When a Si dangling bond (backed by two Si and one Ge) with added Cl near the interface of HfO2/SiO2 on Si0.75Ge0.25(001) strained to Si (0.5 Å deep in Si0.75Ge0.25, from interface 1 at its top (001) face bordering SiO2) is calculated with HISS (remark: one site in one model; shallow levels aren't counted; a lower structure may be missing), the stable charge from the valence band maximum to the conduction band minimum of Si0.75Ge0.25 is 0.00 e.
We ran r²SCAN on an O dangling bond (backed by one Si) with F in place of the O near the interface of SiO2 on Si0.75Ge0.25(110) strained to Si (d_int = 5.8 Å (in a-SiO2, from interface #1)) (remark: one site in one model; shallow levels aren't counted) and found that its stable charge from the valence band maximum to the conduction band minimum of Si0.75Ge0.25 is 0.00 e.